First-principles data

At the transition-state theory with Eckart tunneling on ωB97M-V//ωB97X-D3(BJ) level, the gas-phase silylation Ir(acac)(CO)2 + SiHCl3 → Ir(SiCl3)(CO)2 + Hacac (Hacac: acetylacetone (enol), acac: acetylacetonate) (remark: not checked against measurements) shows a log10 of the high-pressure-limit rate constant (cm³ molecule⁻¹ s⁻¹) at 100 °C of -25.5, a log10 of the high-pressure-limit rate constant (cm³ molecule⁻¹ s⁻¹) at 200 °C of -23.2, a log10 of the high-pressure-limit rate constant (cm³ molecule⁻¹ s⁻¹) at 300 °C of -21.7 and a log10 of the high-pressure-limit rate constant (cm³ molecule⁻¹ s⁻¹) at 400 °C of -20.6.
At the transition-state theory with Eckart tunneling on PW6B95-D3(BJ)//ωB97X-D3(BJ) level, the gas-phase reaction MoF6 + C6H5OH → Mo(OC6H5)F5 + HF (second reactant: a molecular model of a phenolic hydroxyl; surface modeled: an oxidised carbon mask, or a resist) (remark: not checked against measurements) shows a log10 of the high-pressure-limit rate constant (cm³ molecule⁻¹ s⁻¹) at 100 °C of -22.5, a log10 of the high-pressure-limit rate constant (cm³ molecule⁻¹ s⁻¹) at 200 °C of -21.0, a log10 of the high-pressure-limit rate constant (cm³ molecule⁻¹ s⁻¹) at 300 °C of -20.0 and a log10 of the high-pressure-limit rate constant (cm³ molecule⁻¹ s⁻¹) at 400 °C of -19.3.
According to transition-state theory with Eckart tunneling on PW6B95-D3(BJ)//ωB97X-D3(BJ), the gas-phase reaction RuCp2 + Si(CH3)(OSiH3)3 → Ru(CH3)Cp + Si(OSiH3)3(cyclo[CHCHCHCHCH]) (second reactant: a molecular model of a methyl; surface modeled: a low-k organosilicate) (remark: not checked against measurements; another of the model's groups binds in the highest saddle, which may lie too low; part of the path wasn't followed, so the barrier may be higher) has a log10 of the high-pressure-limit rate constant (cm³ molecule⁻¹ s⁻¹) at 100 °C of -63.1, a log10 of the high-pressure-limit rate constant (cm³ molecule⁻¹ s⁻¹) at 200 °C of -53.2, a log10 of the high-pressure-limit rate constant (cm³ molecule⁻¹ s⁻¹) at 300 °C of -46.7 and a log10 of the high-pressure-limit rate constant (cm³ molecule⁻¹ s⁻¹) at 400 °C of -42.0.
At the transition-state theory with Eckart tunneling on PBE0-D3(BJ)//ωB97X-D3(BJ) level, the gas-phase addition reaction of MoO2Br2 with NH3 giving Mo(NH2O)(OH)Br2 (remark: not checked against measurements; part of the path wasn't followed, so the barrier may be higher; needs a change of spin, so may be far slower; may be far slower at low pressure) shows a log10(k∞/cm³ molecule⁻¹ s⁻¹) at 100 °C on the triplet surface of -51.2, a log10(k∞/cm³ molecule⁻¹ s⁻¹) at 200 °C on the triplet surface of -43.3, a log10(k∞/cm³ molecule⁻¹ s⁻¹) at 300 °C on the triplet surface of -38.0 and a log10(k∞/cm³ molecule⁻¹ s⁻¹) at 400 °C on the triplet surface of -34.4.
According to transition-state theory with Eckart tunneling on r2SCAN-D4//ωB97X-D3(BJ), the gas-phase reaction Si(CH3)3(N(CH3)2) + C6H5OH → Si(CH3)3(OC6H5) + HN(CH3)2 (second reactant: a molecular model of a phenolic hydroxyl; surface modeled: an oxidised carbon mask, or a resist) (remark: not checked against measurements; part of the path wasn't followed, so the barrier may be higher) has a log10 of the high-pressure-limit rate constant (cm³ molecule⁻¹ s⁻¹) at 100 °C of -22.6, a log10 of the high-pressure-limit rate constant (cm³ molecule⁻¹ s⁻¹) at 200 °C of -21.4, a log10 of the high-pressure-limit rate constant (cm³ molecule⁻¹ s⁻¹) at 300 °C of -20.5 and a log10 of the high-pressure-limit rate constant (cm³ molecule⁻¹ s⁻¹) at 400 °C of -19.9.
According to transition-state theory with Eckart tunneling on PW6B95-D3(BJ)//ωB97X-D3(BJ), the gas-phase reaction MoO2Br2 + Si(NH2)4 → MoO2(NHSi(NH2)3)Br + HBr (second reactant: a molecular model of an amino group; surface modeled: silicon nitride) (remark: not checked against measurements; the pair has a much lower bound form, so the molecule may stay on the site instead; another of the model's groups binds in the highest saddle, which may lie too low) has a log10 of the high-pressure-limit rate constant (cm³ molecule⁻¹ s⁻¹) at 100 °C of -15.2, a log10 of the high-pressure-limit rate constant (cm³ molecule⁻¹ s⁻¹) at 200 °C of -15.3, a log10 of the high-pressure-limit rate constant (cm³ molecule⁻¹ s⁻¹) at 300 °C of -15.4 and a log10 of the high-pressure-limit rate constant (cm³ molecule⁻¹ s⁻¹) at 400 °C of -15.5.
According to transition-state theory with Eckart tunneling on ωB97M-V//ωB97X-D3(BJ), the gas-phase oxidative addition Ir(MeCp) + NH3 → IrH(MeCp)(NH2) (remark: this method missed its lab check on rates; in ωB97M-V at 300 °C it's limited by collisions, so only an upper bound; needs a change of spin, so may be far slower; overstated, as the saddle lies below the reactants; may be far slower at low pressure; strong spin-orbit coupling is left out) has a log10(k∞/cm³ molecule⁻¹ s⁻¹) at 100 °C on the triplet surface of -9.3, a log10(k∞/cm³ molecule⁻¹ s⁻¹) at 200 °C on the triplet surface of -9.2, a log10(k∞/cm³ molecule⁻¹ s⁻¹) at 300 °C on the triplet surface of -9.2 and a log10(k∞/cm³ molecule⁻¹ s⁻¹) at 400 °C on the triplet surface of -9.2.
At the transition-state theory with Eckart tunneling on r2SCAN-D4//ωB97X-D3(BJ) level, the gas-phase reaction WCl5 + Si(NH2)(OSiH3)3 → W(NH2)Cl4 + SiCl(OSiH3)3 (second reactant: a molecular model of an amino group on oxide; surface modeled: silicon oxynitride) (remark: not checked against measurements; overstated, as the saddle lies below the reactants; strong spin-orbit coupling is left out) shows a log10 of the high-pressure-limit rate constant (cm³ molecule⁻¹ s⁻¹) at 100 °C of -17.9, a log10 of the high-pressure-limit rate constant (cm³ molecule⁻¹ s⁻¹) at 200 °C of -17.7, a log10 of the high-pressure-limit rate constant (cm³ molecule⁻¹ s⁻¹) at 300 °C of -17.5 and a log10 of the high-pressure-limit rate constant (cm³ molecule⁻¹ s⁻¹) at 400 °C of -17.4.
According to transition-state theory with Eckart tunneling on PBE0-D3(BJ)//ωB97X-D3(BJ), the gas-phase formation of Ti(CH3O)Cl3 and HCl from TiCl4 and CH3OH by protonolysis (remark: the same calculation in ωB97M-V missed its lab check on rates) has a log10 of the high-pressure-limit rate constant (cm³ molecule⁻¹ s⁻¹) at 100 °C of -15.6, a log10 of the high-pressure-limit rate constant (cm³ molecule⁻¹ s⁻¹) at 200 °C of -15.2, a log10 of the high-pressure-limit rate constant (cm³ molecule⁻¹ s⁻¹) at 300 °C of -14.9 and a log10 of the high-pressure-limit rate constant (cm³ molecule⁻¹ s⁻¹) at 400 °C of -14.6.
At the transition-state theory with Eckart tunneling on CCSD(T)//ωB97X-D3(BJ) level, the gas-phase silylation NbF5 + SiHCl3 → Nb(SiCl3)F4 + HF (remark: not checked against measurements; its basis overbinds saddles with such heavy atoms, so the barrier is probably too low) shows a log10 of the high-pressure-limit rate constant (cm³ molecule⁻¹ s⁻¹) at 100 °C of -39.5, a log10 of the high-pressure-limit rate constant (cm³ molecule⁻¹ s⁻¹) at 200 °C of -34.3, a log10 of the high-pressure-limit rate constant (cm³ molecule⁻¹ s⁻¹) at 300 °C of -30.8 and a log10 of the high-pressure-limit rate constant (cm³ molecule⁻¹ s⁻¹) at 400 °C of -28.4.
According to transition-state theory with Eckart tunneling on ωB97M-V//ωB97X-D3(BJ), the gas-phase addition WO2Cl2 + N2H4 → WO(NH2NH)(OH)Cl2 (remark: not checked against measurements; may be far slower at low pressure) has a log10 of the high-pressure-limit rate constant (cm³ molecule⁻¹ s⁻¹) at 100 °C of -20.3, a log10 of the high-pressure-limit rate constant (cm³ molecule⁻¹ s⁻¹) at 200 °C of -19.3, a log10 of the high-pressure-limit rate constant (cm³ molecule⁻¹ s⁻¹) at 300 °C of -18.6 and a log10 of the high-pressure-limit rate constant (cm³ molecule⁻¹ s⁻¹) at 400 °C of -18.0.
At the transition-state theory with Eckart tunneling on PBE0-D3(BJ)//ωB97X-D3(BJ) level, the gas-phase reaction HfCl4 + Si(OSiH3)3 → HfCl3 + SiCl(OSiH3)3 (second reactant: a molecular model of an E′ centre, which is a threefold Si with an unpaired electron; surface modeled: silica) (remark: not checked against measurements; another of the model's groups binds in the highest saddle, which may lie too low; overstated, as the saddle lies below the reactants; strong spin-orbit coupling is left out) shows a log10 of the high-pressure-limit rate constant (cm³ molecule⁻¹ s⁻¹) at 100 °C of -13.5, a log10 of the high-pressure-limit rate constant (cm³ molecule⁻¹ s⁻¹) at 200 °C of -14.1, a log10 of the high-pressure-limit rate constant (cm³ molecule⁻¹ s⁻¹) at 300 °C of -14.4 and a log10 of the high-pressure-limit rate constant (cm³ molecule⁻¹ s⁻¹) at 400 °C of -14.6.
According to transition-state theory with Eckart tunneling on PBE0-D3(BJ)//ωB97X-D3(BJ), the gas-phase oxidative addition MoCl4 + NH3 → MoH(NH2)Cl4 (remark: the same calculation in ωB97M-V missed its lab check on rates; needs a change of spin, so may be far slower; may be far slower at low pressure) has a decadic logarithm of the infinite-pressure rate coefficient in cm³ s⁻¹ molecule⁻¹ for the singlet route at 100 °C of -36.6, a decadic logarithm of the infinite-pressure rate coefficient in cm³ s⁻¹ molecule⁻¹ for the singlet route at 200 °C of -31.8, a decadic logarithm of the infinite-pressure rate coefficient in cm³ s⁻¹ molecule⁻¹ for the singlet route at 300 °C of -28.6 and a decadic logarithm of the infinite-pressure rate coefficient in cm³ s⁻¹ molecule⁻¹ for the singlet route at 400 °C of -26.3.
According to transition-state theory with Eckart tunneling on PBE0-D3(BJ)//ωB97X-D3(BJ), the vapor-phase conversion of SiHCl3 and SiH3N(CH3)2 into SiHCl2N(CH3)2 and SiH3Cl by exchange of ligands (remark: not checked against measurements; part of the path wasn't followed, so the barrier may be higher) has a log10 of the high-pressure-limit rate constant (cm³ molecule⁻¹ s⁻¹) at 100 °C of -22.6, a log10 of the high-pressure-limit rate constant (cm³ molecule⁻¹ s⁻¹) at 200 °C of -21.2, a log10 of the high-pressure-limit rate constant (cm³ molecule⁻¹ s⁻¹) at 300 °C of -20.3 and a log10 of the high-pressure-limit rate constant (cm³ molecule⁻¹ s⁻¹) at 400 °C of -19.6.
At the transition-state theory with Eckart tunneling on PW6B95-D3(BJ)//ωB97X-D3(BJ) level, the gas-phase ligand exchange Mo((CH3)3CN)2(N(CH3)2)2 + Si2H6 → MoH((CH3)3CN)2(N(CH3)2) + CH3N(CH3)SiH2SiH3 (remark: not checked against measurements) shows a log10 of the high-pressure-limit rate constant (cm³ molecule⁻¹ s⁻¹) at 100 °C of -21.9, a log10 of the high-pressure-limit rate constant (cm³ molecule⁻¹ s⁻¹) at 200 °C of -20.8, a log10 of the high-pressure-limit rate constant (cm³ molecule⁻¹ s⁻¹) at 300 °C of -20.1 and a log10 of the high-pressure-limit rate constant (cm³ molecule⁻¹ s⁻¹) at 400 °C of -19.5.
At the transition-state theory with Eckart tunneling on r2SCAN-D4//ωB97X-D3(BJ) level, the gas-phase formation of SiBr3I and HBr from SiBr4 and HI by protonolysis (remark: the same calculation in ωB97M-V missed its lab check on rates) shows a log10 of the high-pressure-limit rate constant (cm³ molecule⁻¹ s⁻¹) at 100 °C of -35.2, a log10 of the high-pressure-limit rate constant (cm³ molecule⁻¹ s⁻¹) at 200 °C of -30.4, a log10 of the high-pressure-limit rate constant (cm³ molecule⁻¹ s⁻¹) at 300 °C of -27.3 and a log10 of the high-pressure-limit rate constant (cm³ molecule⁻¹ s⁻¹) at 400 °C of -25.0.
At the transition-state theory with Eckart tunneling on PW6B95-D3(BJ)//ωB97X-D3(BJ) level, the vapor-phase conversion of WOF4 and Al(CH3)3 into WO(CH3)F3 and Al(CH3)2F by exchange of ligands (remark: not checked against measurements; overstated, as the saddle lies below the reactants) shows a log10 of the high-pressure-limit rate constant (cm³ molecule⁻¹ s⁻¹) at 100 °C of -9.7, a log10 of the high-pressure-limit rate constant (cm³ molecule⁻¹ s⁻¹) at 200 °C of -10.4, a log10 of the high-pressure-limit rate constant (cm³ molecule⁻¹ s⁻¹) at 300 °C of -11.1 and a log10 of the high-pressure-limit rate constant (cm³ molecule⁻¹ s⁻¹) at 400 °C of -11.6.
At the transition-state theory with Eckart tunneling on PBE0-D3(BJ)//ωB97X-D3(BJ) level, the gas-phase formation of Al(HCOO)Cl2 and HCl from AlCl3 and HCOOH by protonolysis (remark: the same calculation in ωB97M-V missed its lab check on rates; overstated, as the saddle lies below the reactants) shows a log10 of the high-pressure-limit rate constant (cm³ molecule⁻¹ s⁻¹) at 100 °C of -10.8, a log10 of the high-pressure-limit rate constant (cm³ molecule⁻¹ s⁻¹) at 200 °C of -11.4, a log10 of the high-pressure-limit rate constant (cm³ molecule⁻¹ s⁻¹) at 300 °C of -11.8 and a log10 of the high-pressure-limit rate constant (cm³ molecule⁻¹ s⁻¹) at 400 °C of -12.0.
At the transition-state theory with Eckart tunneling on PW6B95-D3(BJ)//ωB97X-D3(BJ) level, the gas-phase protolysis ZrF4 + HCOOH → Zr(HCOO)F3 + HF (remark: the same calculation in ωB97M-V missed its lab check on rates; overstated, as the saddle lies below the reactants) shows a log10 of the high-pressure-limit rate constant (cm³ molecule⁻¹ s⁻¹) at 100 °C of -13.6, a log10 of the high-pressure-limit rate constant (cm³ molecule⁻¹ s⁻¹) at 200 °C of -13.7, a log10 of the high-pressure-limit rate constant (cm³ molecule⁻¹ s⁻¹) at 300 °C of -13.7 and a log10 of the high-pressure-limit rate constant (cm³ molecule⁻¹ s⁻¹) at 400 °C of -13.7.
At the transition-state theory with Eckart tunneling on PW6B95-D3(BJ)//ωB97X-D3(BJ) level, the formation of RhHCl2(CO) from RhCl(CO) and HCl by gas-phase oxidative addition (remark: the same calculation in ωB97M-V missed its lab check on rates; needs a change of spin, so may be far slower; may be far slower at low pressure; a path in another spin may be far faster) shows a log10(k∞/cm³ molecule⁻¹ s⁻¹) at 100 °C on the triplet surface of -17.7, a log10(k∞/cm³ molecule⁻¹ s⁻¹) at 200 °C on the triplet surface of -16.4, a log10(k∞/cm³ molecule⁻¹ s⁻¹) at 300 °C on the triplet surface of -15.5 and a log10(k∞/cm³ molecule⁻¹ s⁻¹) at 400 °C on the triplet surface of -14.9.
According to transition-state theory with Eckart tunneling on PBE0-D3(BJ)//ωB97X-D3(BJ), the formation of Nb((CH3)3CNH)(N(CH3)2)3(OH) from Nb((CH3)3CN)(N(CH3)2)3 and H2O in the gas phase (remark: not checked against measurements; may be far slower at low pressure) has a log10 of the high-pressure-limit rate constant (cm³ molecule⁻¹ s⁻¹) at 100 °C of -17.0, a log10 of the high-pressure-limit rate constant (cm³ molecule⁻¹ s⁻¹) at 200 °C of -16.3, a log10 of the high-pressure-limit rate constant (cm³ molecule⁻¹ s⁻¹) at 300 °C of -15.8 and a log10 of the high-pressure-limit rate constant (cm³ molecule⁻¹ s⁻¹) at 400 °C of -15.4.
According to transition-state theory with Eckart tunneling on PW6B95-D3(BJ)//ωB97X-D3(BJ), the gas-phase protolysis Rh(CH2CHCH2)(CO)2 + HI → RhI(CO)2 + CH3CHCH2 (remark: the same calculation in ωB97M-V missed its lab check on rates) has a log10 of the high-pressure-limit rate constant (cm³ molecule⁻¹ s⁻¹) at 100 °C of -17.7, a log10 of the high-pressure-limit rate constant (cm³ molecule⁻¹ s⁻¹) at 200 °C of -16.9, a log10 of the high-pressure-limit rate constant (cm³ molecule⁻¹ s⁻¹) at 300 °C of -16.4 and a log10 of the high-pressure-limit rate constant (cm³ molecule⁻¹ s⁻¹) at 400 °C of -16.0.
According to transition-state theory with Eckart tunneling on PW6B95-D3(BJ)//ωB97X-D3(BJ), the gas-phase protolysis Pt(MeCp)(CH3)3 + CH3CH(CH3)OH → Pt(CH3CH(CH3)O)(MeCp)(CH3)2 + CH4 (remark: the same calculation in ωB97M-V missed its lab check on rates) has a log10 of the high-pressure-limit rate constant (cm³ molecule⁻¹ s⁻¹) at 100 °C of -41.5, a log10 of the high-pressure-limit rate constant (cm³ molecule⁻¹ s⁻¹) at 200 °C of -36.3, a log10 of the high-pressure-limit rate constant (cm³ molecule⁻¹ s⁻¹) at 300 °C of -32.8 and a log10 of the high-pressure-limit rate constant (cm³ molecule⁻¹ s⁻¹) at 400 °C of -30.3.
According to transition-state theory with Eckart tunneling on r2SCAN-D4//ωB97X-D3(BJ), the gas-phase formation of GeCl3SiH3 and SiH3Cl from GeCl4 and Si2H6 by silylation (remark: not checked against measurements) has a log10 of the high-pressure-limit rate constant (cm³ molecule⁻¹ s⁻¹) at 100 °C of -43.5, a log10 of the high-pressure-limit rate constant (cm³ molecule⁻¹ s⁻¹) at 200 °C of -37.2, a log10 of the high-pressure-limit rate constant (cm³ molecule⁻¹ s⁻¹) at 300 °C of -33.1 and a log10 of the high-pressure-limit rate constant (cm³ molecule⁻¹ s⁻¹) at 400 °C of -30.2.